Simulation summary

* triclinic PbCuAsO4 (No. 2): DFT-HSE06 theoretical direct band gap 3.41 eV, theoretical electronic band gap Eg with SOC included 3.07 eV
* orthorhombic Ba2RuO3 (No. 71): DFT-HSE06 theoretical direct band gap 1.64 eV